Calculations on an O atom (bonded to 1 In, 1 Ga and 1 Zn; 2.87 Å from the defect) at an O vacancy (charge +2; the missing O was bonded to 3 In and 1 Ga; nearest metals In at 2.2 Å, Ga at 2.4 Å, In at 2.4 Å, In at 2.6 Å and Ga at 3.4 Å) in amorphous InGaZnO4 with LAK on r²SCAN geometries (remark: such values missed their lab check; a learned potential made the glass) yield a ¹⁷O quadrupole coupling constant (C_Q) of 5.12 MHz.
Calculations on an O atom (bonded to 3 In and 1 Ga at 1.86 to 2.31 Å) in amorphous ternary oxide containing indium and gallium in a mole ratio of 1 to 1 (defect-free, quenched sample 2) with HSE06 on r²SCAN geometries (remark: such values missed their lab check; a learned potential made the glass) yield a ¹⁷O quadrupole coupling constant (C_Q) of -1.80 MHz.
With HSE06 on r²SCAN geometries, we obtain for an O atom (bonded to 2 Ga and 1 Zn at 1.85 to 1.93 Å) in amorphous ternary oxide containing gallium and zinc in a mole ratio of 5 to 1 (defect-free, quenched sample 1) (remark: such values missed their lab check; a learned potential made the glass) a ¹⁷O quadrupole coupling constant (C_Q) of 5.96 MHz.
Calculations on an O atom (bonded to 1 In and 3 Zn; 3.39 Å from the defect) at interstitial H (charge -1; as a hydroxyl; nearest metals In at 2.4 Å, Zn at 2.5 Å, Zn at 2.6 Å, Zn at 2.8 Å and Zn at 2.9 Å) in amorphous ternary oxide containing indium and zinc in a mole ratio of 1 to 3 with DFT (r2SCAN) (remark: such values missed their lab check; a learned potential made the glass; it may ionize in a larger cell; metals trap two of the electrons, and in HSE06 such forms are almost never as stable as charge +1; includes a lasting rearrangement of the glass; the sign means little, as η is near 1) yield a ¹⁷O quadrupole coupling constant (C_Q) of -2.02 MHz and a quadrupolar asymmetry parameter η_Q of 0.97.
Calculations on an O atom (bonded to 2 In and 1 Zn; 3.07 Å from the defect) at an O vacancy holding one H (charge +1; as H on metal; the missing O was bonded to 1 Ga and 2 Zn; nearest metals Zn at 1.7 Å, Zn at 1.8 Å, Ga at 2.6 Å, Zn at 3.1 Å and Ga at 3.2 Å) in amorphous indium gallium zinc oxide with an atomic ratio of In:Ga:Zn = 1:1:2 with HSE06 on r²SCAN geometries (remark: such values missed their lab check; a learned potential made the glass) yield a ¹⁷O quadrupole coupling constant (C_Q) of 3.63 MHz.
With DFT (r2SCAN), we obtain for an O atom (bonded to 3 In and 1 Zn; 3.11 Å from the defect) at an O vacancy holding one H (charge +1; as H on metal; the missing O was bonded to 2 In and 1 Ga; nearest metals In at 2.0 Å, In at 2.4 Å, Ga at 2.4 Å, Ga at 3.2 Å and Zn at 3.5 Å) in amorphous In-Ga-Zn oxide (In:Ga:Zn = 3:1:2) (remark: such values missed their lab check; a learned potential made the glass) a ¹⁷O quadrupole coupling constant (C_Q) of 4.18 MHz and a quadrupolar asymmetry parameter η_Q of 0.29.
With HSE06 on r²SCAN geometries, we obtain for an O atom (bonded to 3 In and 2 Zn at 1.98 to 2.57 Å) in amorphous ternary oxide containing indium and zinc in a mole ratio of 1 to 1 (defect-free, quenched sample 3) (remark: such values missed their lab check; a learned potential made the glass) a ¹⁷O quadrupole coupling constant (C_Q) of -3.29 MHz.
With HSE06 on r²SCAN geometries, we obtain for an O atom (bonded to 2 In and 1 Ga; 2.83 Å from the defect) (the lower in coupling of 2 such) at an O vacancy (charge 0; the missing O was bonded to 3 In and 1 Ga; nearest metals In at 1.7 Å, In at 2.0 Å, Ga at 2.2 Å, In at 2.7 Å and Ga at 3.3 Å) in amorphous In-Ga oxide (In:Ga = 2:1) (remark: such values missed their lab check; a learned potential made the glass; includes a lasting rearrangement of the glass) a ¹⁷O quadrupole coupling constant (C_Q) of 4.80 MHz.
With HSE06 on r²SCAN geometries, we obtain for an O atom (bonded to 2 In, 1 Ga and 1 Zn; 3.35 Å from the defect) at an O vacancy (charge 0; the missing O was bonded to 1 In, 1 Ga and 1 Zn; nearest metals Zn at 1.5 Å, Ga at 1.7 Å, In at 2.7 Å, Zn at 3.2 Å and Zn at 3.4 Å) in amorphous indium gallium zinc oxide with an atomic ratio of In:Ga:Zn = 5:1:6 (remark: such values missed their lab check; a learned potential made the glass; it may ionize in a larger cell) a ¹⁷O quadrupole coupling constant (C_Q) of 2.07 MHz.
With r²SCAN with semicore states, we obtain for an O atom (bonded to 1 In, 1 Ga and 2 Zn at 1.92 to 2.22 Å) in amorphous indium gallium zinc oxide with an atomic ratio of In:Ga:Zn = 1:3:6 (defect-free, quenched sample 4) (remark: such values missed their lab check; a learned potential made the glass) a ¹⁷O quadrupole coupling constant (C_Q) of -2.46 MHz.
With HSE06 on r²SCAN geometries, we obtain for an O atom (bonded to 2 In and 2 Ga; 3.13 Å from the defect) at an O vacancy (charge +2; the missing O was bonded to 2 In, 1 Ga and 1 Zn; nearest metals In at 2.1 Å, Zn at 2.4 Å, Ga at 2.4 Å, In at 2.7 Å and In at 3.5 Å) in amorphous indium gallium zinc oxide with an atomic ratio of In:Ga:Zn = 2:1:1 (remark: such values missed their lab check; a learned potential made the glass; the structure isn't a minimum in HSE06) a ¹⁷O quadrupole coupling constant (C_Q) of 3.48 MHz.
Calculations on an O atom (bonded to 2 Ga and 2 Zn; to 2 Ga and 1 Zn without the defect; 2.49 Å from the defect) at an O vacancy (charge 0; the missing O was bonded to 2 Ga and 2 Zn; nearest metals Ga at 1.4 Å, Ga at 1.6 Å, Zn at 2.1 Å, Zn at 2.6 Å and Ga at 3.4 Å) in amorphous ternary oxide containing gallium and zinc in a mole ratio of 2 to 1 with DFT (r2SCAN) (remark: such values missed their lab check; a learned potential made the glass; the sign means little, as η is near 1) yield a ¹⁷O quadrupole coupling constant (C_Q) of 4.12 MHz and a quadrupolar asymmetry parameter η_Q of 0.91.
Calculations on an O atom (bonded to 1 In and 3 Zn; 2.64 Å from the defect) at an O vacancy holding two H (charge 0; as two H on metals; the missing O was bonded to 4 In; nearest metals In at 2.3 Å, In at 2.6 Å, In at 2.6 Å, In at 2.8 Å and Zn at 3.0 Å) in amorphous In-Zn oxide (In:Zn = 1:2) with HSE06 on r²SCAN geometries (remark: such values missed their lab check; a learned potential made the glass; the sign means little, as η is near 1) yield a ¹⁷O quadrupole coupling constant (C_Q) of -1.98 MHz.
Calculations on an O atom (bonded to 3 In and 1 Zn; 3.63 Å from the defect) at interstitial H (charge -1; as H on metal; nearest metals In at 1.9 Å, Ga at 2.0 Å, Ga at 2.1 Å, Ga at 2.8 Å and Zn at 3.4 Å) in amorphous indium gallium zinc oxide with an atomic ratio of In:Ga:Zn = 4:2:3 with LAK on r²SCAN geometries (remark: such values missed their lab check; a learned potential made the glass; usually not the lowest form at this charge) yield a ¹⁷O quadrupole coupling constant (C_Q) of 1.26 MHz.
With DFT (r2SCAN), we obtain for an O atom (bonded to 2 In and 2 Zn at 1.96 to 2.18 Å) in amorphous indium gallium zinc oxide with an atomic ratio of In:Ga:Zn = 3:1:1 (defect-free, quenched sample 4) (remark: such values missed their lab check; a learned potential made the glass) a ¹⁷O quadrupole coupling constant (C_Q) of 1.93 MHz and a quadrupolar asymmetry parameter η_Q of 0.81.
Calculations on an O atom (bonded to 2 Ga and 1 Zn; 2.67 Å from the defect) at interstitial H (charge +1; as a hydroxyl; nearest metals Zn at 2.4 Å, In at 2.5 Å, In at 2.8 Å, Ga at 2.9 Å and Zn at 2.9 Å) in amorphous indium gallium zinc oxide with an atomic ratio of In:Ga:Zn = 1:3:2 with LAK on r²SCAN geometries (remark: such values missed their lab check; a learned potential made the glass) yield a ¹⁷O quadrupole coupling constant (C_Q) of 5.62 MHz.
Calculations on an O atom (bonded to 1 In and 2 Ga; 3.98 Å from the defect) at an O vacancy holding one H (charge -1; as H on metal; the missing O was bonded to 1 In, 2 Ga and 1 Zn; nearest metals Ga at 1.6 Å, In at 1.8 Å, Ga at 2.1 Å, Zn at 2.6 Å and Zn at 3.6 Å) in amorphous indium gallium zinc oxide with an atomic ratio of In:Ga:Zn = 1:2:1 with LAK on r²SCAN geometries (remark: such values missed their lab check; a learned potential made the glass; metals trap two of the electrons, and in HSE06 such forms are almost never as stable as charge +1) yield a ¹⁷O quadrupole coupling constant (C_Q) of 5.08 MHz.
Calculations on an O atom (bonded to 3 Ga; 2.78 Å from the defect) at interstitial H (charge +1; as a hydroxyl; nearest metals Ga at 2.3 Å, In at 2.5 Å, Ga at 2.7 Å, Ga at 2.8 Å and In at 3.1 Å) in amorphous ternary oxide containing indium and gallium in a mole ratio of 1 to 2 with HSE06 on r²SCAN geometries (remark: such values missed their lab check; a learned potential made the glass) yield a ¹⁷O quadrupole coupling constant (C_Q) of 6.62 MHz.
With LAK on r²SCAN geometries, we obtain for an O atom (bonded to 1 In, 1 Ga and 2 Zn at 1.90 to 2.23 Å) in amorphous In-Ga-Zn oxide (In:Ga:Zn = 2:1:3) (defect-free, quenched sample 2) (remark: such values missed their lab check; a learned potential made the glass) a ¹⁷O quadrupole coupling constant (C_Q) of 3.84 MHz.
Calculations on an O atom (bonded to 1 In and 2 Zn; 3.09 Å from the defect) at an O vacancy holding one H (charge +1; as H on metal; the missing O was bonded to 1 In and 2 Zn; nearest metals In at 1.8 Å, Zn at 2.1 Å, Zn at 2.7 Å, In at 3.6 Å and In at 3.6 Å) in amorphous ternary oxide containing indium and zinc in a mole ratio of 5 to 1 with LAK on r²SCAN geometries (remark: such values missed their lab check; a learned potential made the glass) yield a ¹⁷O quadrupole coupling constant (C_Q) of 3.15 MHz.
With HSE06 on r²SCAN geometries, we obtain for an O atom (neighbours Ga at 1.83 Å (which has 4 O), Zn at 1.93 Å (3 O), In at 2.16 Å (6 O); 3.09 Å from the defect) at an O vacancy holding one H (charge -1; as H on metal; the missing O was bonded to 2 In, 1 Ga and 1 Zn; nearest metals Zn at 1.9 Å, In at 2.0 Å, In at 2.5 Å, Ga at 2.6 Å and Zn at 3.2 Å) in amorphous In-Ga-Zn oxide (In:Ga:Zn = 2:1:2) (remark: such values missed their lab check; a learned potential made the glass; metals trap two of the electrons, and in HSE06 such forms are almost never as stable as charge +1) a ¹⁷O quadrupole coupling constant (C_Q) of 3.89 MHz and a quadrupolar asymmetry parameter η_Q of 0.65.
With r²SCAN with semicore states, we obtain for an O atom (bonded to 3 Ga at 1.84 to 1.98 Å) in amorphous In-Ga-Zn oxide (In:Ga:Zn = 1:4:1) (defect-free, quenched sample 1) (remark: such values missed their lab check; a learned potential made the glass) a ¹⁷O quadrupole coupling constant (C_Q) of 6.18 MHz.
With HSE06 on r²SCAN geometries, we obtain for an O atom (bonded to 2 In and 1 Ga at 1.79 to 2.12 Å) in amorphous indium gallium zinc oxide with an atomic ratio of In:Ga:Zn = 10:1:1 (defect-free, quenched sample 1) (remark: such values missed their lab check; a learned potential made the glass) a ¹⁷O quadrupole coupling constant (C_Q) of 5.14 MHz.
Calculations on an O atom (bonded to 4 In at 2.13 to 2.35 Å) (the higher in coupling of 2 such) in amorphous In2O3 (defect-free, quenched sample 1) with LAK on r²SCAN geometries (remark: such values missed their lab check; a learned potential made the glass; the sign means little, as η is near 1) yield a ¹⁷O quadrupole coupling constant (C_Q) of 2.79 MHz.